At the DFT (PBEsol) level, the orthorhombic Hf2Nb2CN2(010) surface in #44 (11.1 Å thick layer) shows a work function of 3.31 eV.

According to r²SCAN+D3(BJ)-ATM+SOC, the tetragonal TiNbMoAl(110) surface in #99 (9.2 Å thick layer) has a work function of 4.71 eV.

According to DFT (r2SCAN), a sheet of monoclinic RuTlOCl4 in #12 (1-layer slab) has a work function of 6.80 eV.

At the DFT (r2SCAN) level, the tetragonal Ta3Ru4Al(110) surface in #123 (10.8 Å thick layer) shows a work function of 4.61 eV.

At the DFT (r2SCAN) level, the tetragonal MgCo2B2(100) surface in #139 (3.4 Å thick layer) shows a work function of 4.15 eV.

At the rev-vdW-DF2 level, the (11-20) surface of Au2Sb in P63/mmc (8.3 Å film) shows a work function of 4.93 eV.

According to DFT (r2SCAN), a (10-10) film of Mg6La2Ge3 (thickness ≈ 7 Å, indices referred to the ordered cell, Sn substituted for the outermost Ge) has a work function of 3.80 eV.

At the WC level, a (110) film of GaAlGe (about 11 Å thick (on the ordered crystal's own axes), with Cd for the outermost Al) shows a work function of 4.05 eV.

According to hybrid DFT (HSE06), the (100) surface of FePt2Ni8 in C2/m (18.5 Å film) (remark: doubtful: the cells may be in different spin or electronic states, so their differences needn't come from the stated change) has a work function of 4.51 eV.

According to DFT (r2SCAN), a (110) film of Ru3Ir2NiAl2 (thickness ≈ 8 Å, indices referred to the ordered cell, Ga substituted for the outermost Al) has a work function of 5.05 eV.

At the DFT (r2SCAN) level, the (0001) surface of La2Pd6P in R-3m (17.0 Å film) shows a work function of 4.09 eV.

According to DFT (LDA), the tetragonal Mg4Zr5(100) surface in #139 (4.7 Å thick layer) has a work function of 3.60 eV.

According to SG4, the hexagonal LaIrSn(10-10) surface in #189 (19.3 Å thick layer) has a work function of 2.73 eV.

According to hybrid DFT (HSE06), the tetragonal Sc5Ru4Rh(110) surface in #123 (4.5 Å thick layer) has a work function of 3.46 eV.

At the DFT (r2SCAN) level, a sheet of tetragonal Nb3Se2 in #139 (N = 3 layers) shows a work function of 4.00 eV.

According to hybrid DFT (HSE06), the tetragonal MoAlSb(100) surface in #107 (3.4 Å thick layer) has a work function of 4.32 eV.